Calculated properties

* ZnO:H (P6₃mc) with [H] = 8.8×10²⁰ cm⁻³ (2.08% of O sites), non-SOC calculation, ordered array of charge-neutral dopants, undoped r2SCAN cell parameters, dopant point group 3m: r2SCAN (remark: the same calculation in HSE06 missed its lab check; another form is close in energy, and other methods may prefer it) cc component of the optical mass tensor for undoped host bands rigidly filled to the same electron density 0.425 m_e, basal-plane (⊥ c) electron conductivity mass of the pristine host under equivalent rigid-band n-type doping 0.444 m_e
* gas-phase dissociative electron attachment e⁻ + MoCpCl2 → MoCpCl + Cl⁻: ωB97M-V//ωB97X-D3(BJ) (remark: not checked against measurements) 0 K thermochemical threshold energy 0.31 eV
* the gas-phase dissociation IF4 → IF3 + F: CCSD(T)//ωB97X-D3(BJ) (remark: not checked against measurements) bond strength (BDE, 0 K) 1.83 eV
* TaPt$_3$ in No. 59, DFT-r2SCAN optimised structure, a$_0$ < c$_0$ < b$_0$: r2SCAN + spin-orbit coupling average Fermi velocity 4.15 ×10⁵ m/s
* the Σ5 (001) twist grain boundary in bcc W: PBEsol (remark: not checked against measurements) work of separation 5.84 J/m^2
* monoclinic Hf$_{0.25}$Zr$_{0.75}$O$_2$ (P21/c) with uncompensated O vacancies on 3.12% of O sites, zero external stress, random alloy modelled by one Zr$_{24}$Hf$_8$O$_{62}$ SQS: HSE06 (remark: not checked against measurements) pseudocubic short-axis length 5.141 Å, intermediate pseudocubic lattice parameter 5.189 Å, longest pseudocubic lattice parameter 5.310 Å
* bare Mo(110), MoO2Cl2 adsorbed on a full inhibitor layer of butylphosphonic acid (bound by BuPO3H2 → PC4H10O3* + ½ H2; 5.9 per nm²), 1.54 nm² cell: transition-state theory on rev-vdW-DF2//r2SCAN+rVV10 (remark: not checked against measurements; the adsorbed precursor is ionized, so this holds only at about one per cell; with estimated vibrations) Arrhenius activation energy for molecular desorption (400 °C) 0.50 eV, log10[k$_{des}$,mol (s⁻¹)] at 250 °C 11.5, log10[k$_{des}$,mol (s⁻¹)] at 400 °C 12.7
* bare (111) face of copper, RuO4 adsorbed on a full inhibitor layer of acetylacetone (enol) (bound by Hacac → C5H7O2* + ½ H2; 2.7 per nm²), less one molecule per cell,, supercell area 1.48 nm², p$_{gas}$ = 10 Pa: transition-state theory on r2SCAN+rVV10 (remark: not checked against measurements; the inhibitors move aside, over an unknown barrier; with estimated vibrations) log10 θ$_{eq}$ of the intact molecule at 250 °C, neglecting reactions 0.0